Calculated properties

compound	symmetry	theory	electronic DOS at the Fermi energy [per eV per atom]
Sc$_{3}$Hf$_{3}$TaN$_{8}$	R$\bar{3}$m, No. 166	DFT-r2SCAN	0.14
CaCrRhP$_{2}$	I$\bar{4}$m2, No. 119	DFT-r2SCAN	0.40
Ti$_{3}$Cr$_{8}$Al	R3m, No. 160	DFT-r2SCAN	0.74
Ca3CuGe3	C2/m	DFT-r2SCAN	0.24
Ba$_{2}$AuSnSe$_{5}$	Cmc2$_{1}$, No. 36	r²SCAN+rVV10	0.22
BaZnSb2	I4/mmm	r²SCAN+rVV10	0.13
LaYSb2	R-3m	r²SCAN+rVV10	0.10
BaYb2Se4	Pnma	r²SCAN+rVV10	0.94